DFT results

Lu2Ni9Al (Cmmm) by DFT (r2SCAN) => largest atomic moment 0.43 μB, magnetisation 0.13 T, size of the spin polarisation at Fermi level 45 %, lead of parallel spins over the best other order 12 meV per magnetic atom
Mn3O2S (C2/m, monoclinic) by DFT (r2SCAN) => largest atomic moment 4.08 μB, magnetisation 0.00 T, lead of parallel spins over the best other order -215.5 meV per magnetic atom
WTc2O6 (P42/mnm, tetragonal) by r2SCAN+U => largest atomic moment 1.59 μB, magnetisation 0.00 T, lead of parallel spins over the best other order -107 meV per magnetic atom
Nb2Fe (Pmmm) by DFT (PBEsol) => largest atomic moment 1.16 μB, magnetisation 0.20 T, size of the spin polarisation at Fermi level 18 %, lead of parallel spins over the best other order 11 meV per magnetic atom
PtAlCrSe4 (P21/m, monoclinic) by r2SCAN+rVV10 => largest atomic moment 2.90 μB, magnetisation 0.00 T, lead of parallel spins over the best other order -5 meV per magnetic atom
GaVO3 (P-1, triclinic) by r2SCAN+U => largest atomic moment 1.50 μB, magnetisation 0.00 T, lead of parallel spins over the best other order -12.5 meV per magnetic atom
Co21Sn2B6 (Fm-3m, cubic) by DFT (r2SCAN) => largest atomic moment 2.13 μB, magnetisation 1.08 T, size of the spin polarisation at Fermi level 51 %, lead of parallel spins over the best other order 25 meV per magnetic atom [measured: saturation moment per atom 0.514 μB (tau (Cr23C6 type), per Co atom, extrapolated to 0 K and infinite field)]
SrLaFe3O7 (Cmm2, orthorhombic) by r2SCAN+U => largest atomic moment 3.73 μB, magnetisation 0.00 T, lead of parallel spins over the best other order -169 meV per magnetic atom
Mg4V3O7 (R-3, rhombohedral) by r2SCAN+U => largest atomic moment 2.19 μB, magnetisation 0.00 T, lead of parallel spins over the best other order -232 meV per magnetic atom
NiSO4 (Pnma) by r2SCAN+U => largest atomic moment 1.72 μB, magnetisation 0.00 T, lead of parallel spins over the best other order -7 meV per magnetic atom [measured: NiSO4 (orthorhombic, Cmcm): ordered moment 2.1 μB (for Ni, 4.2 K)]
Cu2CrO5 (C2/m, monoclinic) by r2SCAN+U (remark: the magnetic order is undecided) => largest atomic moment 0.62 μB, magnetisation 0.00 T, lead of parallel spins over the best other order -12 meV per magnetic atom
Fe2Rh3Si (C2/m, monoclinic) by DFT (r2SCAN) => largest atomic moment 3.31 μB, magnetisation 0.00 T, size of the spin polarisation at Fermi level 0.00 %, lead of parallel spins over the best other order -36 meV per magnetic atom